Calculated properties

| Compound | Symmetry | Case | Theory | Remark | Result |
|---|---|---|---|---|---|
| orthorhombic Ga5Hf3 | Pmmm, orthorhombic | - | MVS | - | density of states within about 0.2 eV of the Fermi level 0.413 states/eV per atom |
| Ag2CuAl2 | I4mm | - | DFT-PBEsol | - | density of states within about 0.2 eV of the Fermi level 0.291 states/eV per atom |
| hexagonal GaSn2Ti3Zr3 | P-62m, hexagonal | - | DFT-PBEsol | - | density of states within about 0.2 eV of the Fermi level 0.838 states/eV per atom; shear modulus (Hill average) 67.40 GPa; Young's modulus (Hill average) 170.7 GPa; elastic constant C11 212.3 GPa; elastic constant C12 74.98 GPa; elastic constant C13 92.28 GPa |
| tetragonal FePt5 | P4/mmm, tetragonal | - | WC | - | density of states within about 0.2 eV of the Fermi level 1.314 states/eV per atom; spin polarisation near the Fermi level 3.49 %; largest spin moment on one atom 2.918 μB |
| FeSi-type chromium monosilicide | - | biaxial ε_∥ = +3%, (111) plane | vdW-DF2 | doubtful: the average over energy may be far from the value at the Fermi level itself, and can even change the other way | density of states within about 0.2 eV of the Fermi level 1.111 states/eV per atom |
| TiSe2 | P63/mmc | - | rev-vdW-DF2 | - | density of states within about 0.2 eV of the Fermi level 0.408 states/eV per atom; shear modulus (Hill average) 16.46 GPa; Young's modulus (Hill average) 43.48 GPa; energy relative to the octahedral (1T) structure 130.1 meV/atom; Poisson's ratio (Hill average) 0.321 |
| L12 Pd3V | - | - | WC | - | density of states within about 0.2 eV of the Fermi level 1.211 states/eV per atom; spin polarisation near the Fermi level 87.95 %; largest spin moment on one atom 1.313 μB |
| FeTa2TeS5 | Cm | - | DFT (r2SCAN) | - | density of states within about 0.2 eV of the Fermi level 0.158 states/eV per atom; spin polarisation near the Fermi level -30.50 %; largest spin moment on one atom 2.475 μB |
| tetragonal Co2RuTa | P4/mmm, tetragonal | +1.2% axial strain in the [100] direction | rSCAN | - | density of states within about 0.2 eV of the Fermi level 0.954 states/eV per atom; mean Fermi velocity 3.391 10⁵ m/s |
| cubic CdPt4U | F-43m, cubic | - | MS1 | not the ground state | density of states within about 0.2 eV of the Fermi level 1.107 states/eV per atom; spin polarisation near the Fermi level 46.34 %; largest spin moment on one atom 1.752 μB |
| monoclinic CFe2LaSi2Y | Cm, monoclinic | -1.2% axial strain in the [010] direction | WC | - | density of states within about 0.2 eV of the Fermi level 0.442 states/eV per atom |
| monoclinic Ga8SrY | C2/m, monoclinic | - | DFT (r2SCAN) | - | density of states within about 0.2 eV of the Fermi level 0.267 states/eV per atom |
| tetragonal CuTaW6 | P4/mmm, tetragonal | - | hybrid DFT (HSE06) | - | density of states within about 0.2 eV of the Fermi level 0.322 states/eV per atom |
| tetragonal In5RuU | P4/mmm, tetragonal | - | HSEsol | not the ground state | density of states within about 0.2 eV of the Fermi level 0.323 states/eV per atom; spin polarisation near the Fermi level -2.39 %; largest spin moment on one atom 2.555 μB |
| Mg6SnAl | P4/mmm | +0.5% biaxial strain in the (100) plane | DFT-PBEsol | - | density of states within about 0.2 eV of the Fermi level 0.425 states/eV per atom; energy relative to the unstrained cell 0.348 meV/atom; mean in-plane stress, positive in tension 0.459 GPa |
| FeB-type zirconium monogermanide | - | - | LAK | - | density of states within about 0.2 eV of the Fermi level 0.215 states/eV per atom |
| tetragonal PdTa | P4/nmm, tetragonal | [100] axis strained by +2%, remaining dimensions unchanged | DFT (LDA) | - | density of states within about 0.2 eV of the Fermi level 0.584 states/eV per atom; mean Fermi velocity 4.345 10⁵ m/s; energy relative to the unstrained cell 6.074 meV/atom; uniaxial stress, positive in tension 5.831 GPa |
| YPd4Cu2Si | R-3m | -1.5% biaxial strain in the (0001) plane | r2SCAN+D3(BJ)-ATM+SOC | - | density of states within about 0.2 eV of the Fermi level 0.433 states/eV per atom; energy relative to the unstrained cell 4.854 meV/atom; mean in-plane stress, positive in tension -3.470 GPa |
| MoB-type tungsten monoboride | - | - | BEEF-vdW | - | density of states within about 0.2 eV of the Fermi level 0.306 states/eV per atom |
| rhombohedral AgIn | R-3m, rhombohedral | - | DFT-PBEsol | - | density of states within about 0.2 eV of the Fermi level 0.362 states/eV per atom; mean Fermi velocity 11.60 10⁵ m/s; energy relative to the P4mm structure -1.50 meV/atom |
| monoclinic CuNi2Se6 | C2/m, monoclinic | - | DFT (r2SCAN) | doubtful: it relaxed to a cell whose proportions differ from the given one's by over 8% | density of states within about 0.2 eV of the Fermi level 0.429 states/eV per atom; shear modulus (Hill average) 20.45 GPa; Young's modulus (Hill average) 53.66 GPa; Poisson's ratio (Hill average) 0.312; longitudinal speed of sound in a polycrystal 3.429 km/s; transverse speed of sound in a polycrystal 1.792 km/s |
| monoclinic Se3Ta2 | P21/m, monoclinic | biaxial ε_∥ = -3%, (001) plane | LAK | - | density of states within about 0.2 eV of the Fermi level 0.379 states/eV per atom |
| cubic Mo3V | Fm-3m, cubic | at 7.5 GPa | optB86b-vdW | - | density of states within about 0.2 eV of the Fermi level 0.540 states/eV per atom; mean Fermi velocity 6.482 10⁵ m/s |
| V4Mo3Ru2 | P-3m1 | at 8 GPa | M06-SX | - | density of states within about 0.2 eV of the Fermi level 0.345 states/eV per atom |